Relaxed structures from a DFT study of interstitial H in La2O3 (P-3m1)

They can include metastable forms, forms that only their symmetry keeps from distorting, and reference structures, such as a clean host or a free molecule. Many lattices were held, and may come from another functional. Learned potentials proposed many of the starting structures, and made any amorphous part.

A supercell with the defect (1 H, 28 La and 42 O atoms, charge -1), relaxed in r2SCAN:
71
Lattice="9.8381 -3.408 0 1.9676 -10.224 -6.127 -1.9676 10.224 -6.127" pbc="T T T"
O 0 0.003 -12.223
La 7.874 -4.555 -10.759
La 1.972 -1.131 -10.75
La 5.893 -1.139 -10.77
La -0.004 2.22 -10.75
O 9.846 -5.68 -10.078
O 3.93 -2.28 -10.093
O 7.861 -2.279 -10.084
O 1.973 1.127 -10.073
O 5.909 1.138 -10.114
O 5.91 -7.945 -8.297
O 9.841 -7.945 -8.287
O 3.926 -4.544 -8.303
O 7.872 -4.545 -8.306
O 1.969 -1.143 -8.291
O 5.894 -1.15 -8.319
O 7.769 2.221 -8.266
O 0.001 2.284 -8.278
O 3.925 2.262 -8.301
La -0.007 4.615 -7.696
La 7.878 -9.086 -7.611
La 1.961 -5.684 -7.63
La 5.898 -5.669 -7.622
La 9.826 -5.67 -7.626
La 3.94 -2.279 -7.633
La 7.875 -2.27 -7.645
La 1.95 1.128 -7.617
La 5.86 1.1 -7.636
La 3.986 4.519 -7.624
O 9.838 -10.241 -6.159
O 3.934 -6.819 -6.157
O 7.848 -6.804 -6.155
O 5.912 -3.399 -6.166
O 9.824 -3.39 -6.174
O 5.901 -10.207 -6.095
O 1.976 -3.412 -6.108
O 3.948 0.001 -6.145
O 7.856 -0.001 -6.109
O 1.979 3.39 -6.08
O 5.892 3.398 -6.087
O -0.01 6.82 -6.147
O 3.955 6.804 -6.098
La 5.907 -7.951 -4.617
La 9.892 -7.917 -4.56
La 3.863 -4.513 -4.552
La 7.818 -4.52 -4.63
La 1.973 -1.206 -4.559
La 5.944 -1.101 -4.618
La 0.015 2.281 -4.637
La 3.929 2.27 -4.608
La 7.863 2.279 -4.621
La 1.978 5.67 -4.627
O 1.96 -5.789 -3.992
O 5.884 -5.677 -3.971
O 9.744 -5.62 -4.007
O 7.879 -2.262 -3.953
O 4.034 -2.222 -3.988
O 1.965 1.125 -3.976
O -0.003 4.552 -3.963
O 5.91 1.149 -3.935
O 3.932 4.544 -3.948
H 1.967 -3.408 -3.062
O 7.888 -4.547 -2.156
O -0.007 2.282 -2.18
O 4.029 -4.604 -2.12
O 5.895 -1.139 -2.14
O 1.973 -1.026 -2.136
La 9.909 -5.711 -1.575
La 3.879 -2.308 -1.567
La 7.865 -2.274 -1.51
La 1.97 1.188 -1.503

A supercell with the defect (1 H, 28 La and 42 O atoms, charge -1), relaxed in HSE06:
71
Lattice="9.8381 -3.408 0 1.9676 -10.224 -6.127 -1.9676 10.224 -6.127" pbc="T T T"
O 0.003 0.017 -12.218
La 7.868 -4.553 -10.752
La 5.891 -1.139 -10.762
La 1.971 -1.127 -10.739
La -0.006 2.219 -10.738
O 9.845 -5.68 -10.08
O 3.927 -2.281 -10.093
O 7.86 -2.278 -10.081
O 1.969 1.126 -10.062
O 5.91 1.14 -10.117
O 5.907 -7.946 -8.299
O 9.841 -7.944 -8.287
O 3.923 -4.545 -8.302
O 7.871 -4.545 -8.315
O 1.969 -1.144 -8.289
O 5.89 -1.149 -8.329
O 7.769 2.224 -8.269
O -0.001 2.287 -8.274
O 3.924 2.262 -8.306
La 7.873 -2.272 -7.653
La -0.01 4.622 -7.704
La 7.877 -9.085 -7.618
La 1.96 -5.69 -7.642
La 5.9 -5.671 -7.629
La 9.82 -5.667 -7.64
La 3.943 -2.278 -7.644
La 1.947 1.129 -7.623
La 5.857 1.098 -7.647
La 3.986 4.518 -7.636
O 9.842 -10.249 -6.167
O 3.924 -6.834 -6.164
O 7.843 -6.796 -6.165
O 5.923 -3.397 -6.174
O 9.815 -3.389 -6.182
O 3.961 0.002 -6.151
O -0.013 6.822 -6.162
O 5.893 -10.2 -6.085
O 1.978 -3.414 -6.093
O 7.836 -0.002 -6.102
O 1.987 3.388 -6.071
O 5.878 3.396 -6.08
O 3.959 6.795 -6.089
La 5.904 -7.955 -4.609
La 9.897 -7.914 -4.551
La 7.816 -4.519 -4.619
La 5.944 -1.097 -4.606
La 0.015 2.279 -4.63
La 3.927 2.272 -4.6
La 7.857 2.278 -4.61
La 1.981 5.666 -4.615
La 3.856 -4.511 -4.543
La 1.974 -1.213 -4.55
O 1.959 -5.787 -3.985
O 5.882 -5.677 -3.973
O 9.745 -5.621 -4.003
O 4.032 -2.224 -3.984
O 1.963 1.122 -3.979
O -0.006 4.552 -3.966
O 7.876 -2.263 -3.949
O 5.91 1.149 -3.925
O 3.93 4.544 -3.938
H 1.966 -3.408 -3.062
O 7.887 -4.548 -2.155
O -0.008 2.282 -2.193
O 4.026 -4.604 -2.123
O 5.892 -1.139 -2.137
O 1.973 -1.028 -2.141
La 9.914 -5.713 -1.585
La 3.872 -2.311 -1.576
La 7.864 -2.27 -1.518
La 1.967 1.19 -1.515

A supercell with the defect (1 H, 28 La and 42 O atoms, charge -1), relaxed in PBEsol:
71
Lattice="9.8381 -3.408 0 1.9676 -10.224 -6.127 -1.9676 10.224 -6.127" pbc="T T T"
O 0.009 0.022 -12.213
La 7.867 -4.553 -10.755
La 5.89 -1.141 -10.764
La 1.97 -1.124 -10.74
La -0.005 2.218 -10.739
O 9.845 -5.68 -10.078
O 3.926 -2.281 -10.09
O 7.86 -2.278 -10.08
O 1.97 1.126 -10.054
O 5.909 1.138 -10.116
O 5.908 -7.946 -8.301
O 9.841 -7.944 -8.29
O 3.924 -4.544 -8.303
O 7.87 -4.545 -8.321
O 1.969 -1.144 -8.291
O 5.891 -1.15 -8.335
O 7.77 2.225 -8.276
O -0.001 2.287 -8.274
O 3.923 2.262 -8.308
La 7.873 -2.275 -7.651
La -0.011 4.624 -7.702
La 7.878 -9.084 -7.617
La 1.96 -5.691 -7.641
La 5.901 -5.671 -7.626
La 9.818 -5.665 -7.639
La 3.945 -2.277 -7.643
La 1.947 1.127 -7.621
La 5.856 1.096 -7.647
La 3.986 4.518 -7.636
O 9.847 -10.251 -6.173
O 3.922 -6.838 -6.167
O 7.844 -6.791 -6.168
O 5.926 -3.394 -6.177
O 9.809 -3.392 -6.189
O 3.968 -0.001 -6.157
O -0.013 6.822 -6.172
O 5.888 -10.197 -6.08
O 1.976 -3.414 -6.083
O 7.832 0.002 -6.096
O 1.991 3.392 -6.065
O 5.876 3.393 -6.077
O 3.956 6.791 -6.086
La 5.903 -7.957 -4.61
La 9.898 -7.912 -4.553
La 7.816 -4.519 -4.618
La 1.973 -1.216 -4.552
La 5.944 -1.096 -4.607
La 0.015 2.282 -4.633
La 3.928 2.274 -4.602
La 7.855 2.277 -4.611
La 1.983 5.665 -4.615
La 3.854 -4.51 -4.545
O 1.958 -5.785 -3.98
O 5.882 -5.678 -3.971
O 9.746 -5.622 -3.996
O 4.03 -2.226 -3.978
O 1.963 1.121 -3.979
O -0.006 4.553 -3.962
O 7.877 -2.262 -3.946
O 5.909 1.149 -3.919
O 3.931 4.544 -3.933
H 1.965 -3.408 -3.062
O 7.887 -4.547 -2.156
O -0.008 2.282 -2.199
O 4.024 -4.603 -2.131
O 5.891 -1.139 -2.138
O 1.972 -1.03 -2.147
La 9.916 -5.715 -1.582
La 3.87 -2.313 -1.574
La 7.866 -2.267 -1.517
La 1.968 1.19 -1.515

A supercell with the defect (1 H, 28 La and 42 O atoms, charge -1), relaxed in RPBE:
71
Lattice="9.8381 -3.408 0 1.9676 -10.224 -6.127 -1.9676 10.224 -6.127" pbc="T T T"
O 0.003 0.008 -12.221
La 7.873 -4.555 -10.762
La 1.973 -1.129 -10.751
La 5.892 -1.139 -10.773
La -0.003 2.217 -10.75
O 9.847 -5.68 -10.083
O 3.929 -2.28 -10.096
O 7.862 -2.28 -10.087
O 1.974 1.126 -10.07
O 5.91 1.138 -10.119
O 5.911 -7.945 -8.294
O 9.843 -7.944 -8.284
O 3.925 -4.544 -8.298
O 7.873 -4.545 -8.306
O 5.894 -1.151 -8.32
O 1.97 -1.145 -8.286
O 7.768 2.221 -8.264
O 0.001 2.285 -8.272
O 3.925 2.262 -8.3
La -0.007 4.618 -7.694
La 7.88 -9.085 -7.608
La 1.961 -5.687 -7.63
La 5.899 -5.669 -7.619
La 9.824 -5.669 -7.626
La 3.943 -2.278 -7.631
La 7.876 -2.271 -7.644
La 1.95 1.127 -7.613
La 5.857 1.097 -7.635
La 3.989 4.518 -7.624
O 9.842 -10.242 -6.162
O 3.931 -6.824 -6.16
O 7.85 -6.803 -6.157
O 5.916 -3.399 -6.168
O 9.822 -3.392 -6.176
O -0.01 6.82 -6.155
O 5.898 -10.206 -6.092
O 1.976 -3.412 -6.098
O 3.954 0.001 -6.15
O 7.851 -0.002 -6.104
O 1.982 3.392 -6.078
O 5.888 3.399 -6.086
O 3.954 6.803 -6.096
La 5.907 -7.952 -4.618
La 9.895 -7.916 -4.561
La 3.86 -4.512 -4.553
La 7.816 -4.518 -4.63
La 1.973 -1.21 -4.56
La 5.948 -1.098 -4.619
La 0.016 2.282 -4.641
La 3.929 2.271 -4.61
La 7.862 2.279 -4.623
La 1.98 5.669 -4.628
O 1.961 -5.791 -3.991
O 5.884 -5.677 -3.976
O 9.743 -5.62 -4.007
O 7.88 -2.262 -3.954
O 4.037 -2.221 -3.99
O 1.965 1.123 -3.982
O -0.004 4.553 -3.967
O 5.911 1.15 -3.935
O 3.932 4.545 -3.947
H 1.967 -3.408 -3.061
O 7.889 -4.547 -2.151
O -0.007 2.282 -2.183
O 4.03 -4.604 -2.12
O 5.895 -1.138 -2.135
O 1.974 -1.026 -2.136
La 9.913 -5.712 -1.574
La 3.877 -2.309 -1.566
La 7.866 -2.272 -1.508
La 1.97 1.191 -1.504
